First-principles data

zinc- and silicon-codoped wurtzite AlN, with 16.7% and 16.7% of cation sites occupied, respectively, stress-free, one quasi-random Al32Zn8Si8N48 cell by DFT (r2SCAN) (remark: not checked against measurements) → lattice constant a 3.103 Å, unit-cell parameter c 5.005 Å